First-principles data

Rh<sub>3</sub>Pt in I4/mmm, No. 139, neutral Rh vacancy (site 1 of 2), 32-atom supercell, Pt-rich conditions by PBEsol → E<sub>form</sub> 1.9 eV
RhAsP in P2<sub>1</sub>/c, No. 14, (110) surface, film 8.0 angstroms in thickness by r2SCAN → γ<sub>surf</sub> 1.6 J/m^2
rhombohedral LaCuO<sub>3</sub>, Y replacing La, site fraction 1/8 by optB88-vdW (remark: doubtful: it includes the strain energy of another functional's geometry) → substitution energy 0.2 eV
CaMg<sub>5</sub>Pt<sub>6</sub> in Cmmm, No. 65, (010) surface, film 19.1 angstroms in thickness by HSE06 → computed E<sub>g</sub> 0.0 eV
ordered InSe<sub>0.5</sub>S<sub>0.5</sub> in P6<sub>3</sub>mc, No. 186 by LDA → computed E<sub>g</sub> 0.4 eV
YScTa2O8 in C2, N substituting for O (site 4 of 4), 1 in 16 by r2SCAN → substitution energy 5.4 eV
Li<sub>5</sub>AuO<sub>4</sub> in C2/m, No. 12, P replacing O, site fraction 1/16 by r2SCAN → M<sub>tot</sub> per cell 1 μB, largest local magnetic moment (spin contribution) 0.407 μB
chalcopyrite zinc silicon arsenide, Nb replacing Zn, doped with 6.25% niobium by HSE06 → computed energy of the lowest unoccupied state relative to the highest occupied state 0.654 eV, M<sub>tot</sub> per cell 1 μB, largest local magnetic moment (spin contribution) 0.656 μB
PbSnTe<sub>2</sub> in Amm2, No. 38 by r2SCAN+rVV10 → length of lattice vector a 4.613 angstrom, length of lattice vector b 4.531 angstrom, lattice parameter c 12.56 angstrom, crystallographic density D<sub>x</sub> 7.353 g/cm3, mean nearest-neighbour (NN) spacing 2.967 angstrom, avg. interlayer spacing 6.279 angstrom
Ag2Cu2AlInGa2Se4Te4 in C2 by HSE06 → average distance between Al and its 4 nearest neighbours 2.531 angstrom, average distance between In and its 4 nearest neighbours 2.684 angstrom
Na<sub>2</sub>HSI in P-1, No. 2, Bi replacing S, site fraction 1/6 by vdW-DF2 → computed maximum bandgap in the neighbourhood of the Fermi energy 1.229 eV, computed energy of the lowest unoccupied state relative to the highest occupied state 0.000 eV
Ti7As2S2 in Imm2, O substituting for S, 1 in 6 by r2SCAN → density of electronic states g(E) within roughly 0.4 eV on either side of the Fermi level 0.624 states/eV per atom
YLu<sub>2</sub>Ni<sub>3</sub>In<sub>3</sub> in Amm2, No. 38 by MACE-MPA-0 (machine-learned potential) → shear sound speed (polycrystalline) 2.045 km s⁻¹, Debye temperature Θ<sub>D</sub> from the average sound velocity 251.4 K
TiFeCuAl in F-43m, No. 216, (110) surface, film 16.6 angstroms in thickness by HSE06 → density of electronic states g(E) within roughly 0.2 eV on either side of the Fermi level 0.570 states/eV per atom
Ge2PtS2Te2 in C2/m by PET-OMAD-S+D3(BJ) (machine-learned potential) (remark: doubtful: it relaxed to a cell whose proportions differ from the given one's by over 8%) → V/N 21 Å³ per atom
WPd<sub>4</sub> in R-3m, No. 166, neutral H at an interstitial site, pure-element reservoirs, 35-atom supercell by PBEsol → E<sub>form</sub> -0.3 eV
Au2SbTe in R-3m by PBEsol → Debye temperature Θ<sub>D</sub> from the average sound velocity 159.2 K
ordered Cd<sub>0.8</sub>Zn<sub>0.2</sub>Te in I-4, No. 82, (100) surface, film 5.1 angstroms in thickness by r2SCAN → EA 3.7 eV
SrPt<sub>2</sub>CuSi<sub>2</sub> in P-3m1, No. 164, (10-10) surface, film 14.4 angstroms in thickness by PBEsol → γ<sub>surf</sub> 1.8 J/m^2
Nb10Si6C in P-31m, neutral Si vacancy, 34-atom cell by r2SCAN → average outward breathing displacement of the defect's nearest neighbours -0.022 angstrom, greatest distance moved by any host atom 0.098 angstrom
Sc<sub>4</sub>FeRh<sub>3</sub> in I4/mmm, No. 139, neutral Rh vacancy (site 1 of 2), cell size N<sub>atoms</sub> = 32 by MS-B86bl → density of electronic states g(E) within roughly 0.4 eV on either side of the Fermi level 0.484 states/eV per atom
Mn<sub>2</sub>CoSn in F-43m, No. 216, (110) surface, film 8.4 angstroms in thickness by PBEsol → work function 4.4 eV
Zr<sub>3</sub>GeO<sub>8</sub> in I-42m, No. 121, La replacing Zr (4-fold site), site fraction 1/6 by r2SCAN → length of lattice vector a 5.135 angstrom, lattice parameter c 10.57 angstrom, mean dopant–neighbour distance over the 4 closest atoms 2.352 angstrom, relative variation of the volume per atom 5.424 %
Ag2TlAsS4 in I222, (010) surface, 13.6 Å film by r2SCAN → mean nearest-neighbour (NN) spacing 2.400 angstrom, z<sub>max</sub> − z<sub>min</sub> of the slab's atomic positions 12.93 angstrom, separation of the closest pair of atoms 2.151 angstrom
V5Mo in Cmmm, (100) surface, 8.5 Å film by r2SCAN-L → density of electronic states g(E) within roughly 0.2 eV on either side of the Fermi level 1.438 states/eV per atom
Cs2AgCoI2Cl4 in C2/m by rSCAN (remark: doubtful: it includes the strain energy of another functional's geometry) → formation energy referenced to the P-3m1 phases of Cs<sub>2</sub>AgCoCl<sub>6</sub> and Cs<sub>2</sub>AgCoI<sub>6</sub> 3.510 meV per atom
CoPdSi in P4/nmm by PBEsol → bulk modulus B 213 GPa
pyrite-type palladium pernitride, neutral H at an interstitial site, 48-atom supercell, Pd-rich conditions by MACE-MPA-0+D3(BJ) (machine-learned potential) → E<sub>form</sub> 0.4 eV
Cd<sub>8</sub>SSe<sub>3</sub>Te<sub>4</sub> in P3m1, No. 156, As replacing Se (site 2 of 3), site fraction 1/9 by PBEsol → substitution energy 1.8 eV
half-Heusler TiIrAs by MACE-MPA-0 (machine-learned potential) → lowest optical phonon frequency at Γ (imaginary shown as negative) 171.0 1/cm
Sc<sub>2</sub>InAlN<sub>4</sub> in P4/mmm, No. 123, neutral Sc vacancy, pure-element reservoirs, 32-atom supercell by PBEsol (remark: doubtful) → E<sub>form</sub> 9.3 eV
AuAg<sub>2</sub> in Fddd, No. 70, Zn replacing Ag (next to 8 Ag and 4 Au), site fraction 1/16 by PBEsol → density of electronic states g(E) within roughly 0.4 eV on either side of the Fermi level 0.281 states/eV per atom